Simulation summary

Calculations on substitutional Ge on the Zr site paired with substitutional La on the Zr site in monoclinic ZrO2 (charge 0, spin 1/2, about C1 symmetry, nucleus: Zr with 7 O at 2.02 to 2.37 Å, 2.13 Å from the atom with the most spin) with DFT-HSE06 (remark: a lower, rearranged state exists; the isotropic part is numerically unsure by about 3 MHz; the isotropic part lacks core polarization) yield a ⁹¹Zr principal hyperfine coupling constant of smallest magnitude of 12.3 MHz, a zirconium-91 principal hyperfine coupling (intermediate in magnitude) of 13.9 MHz and an A(⁹¹Zr) principal value (largest in magnitude) of 14.9 MHz.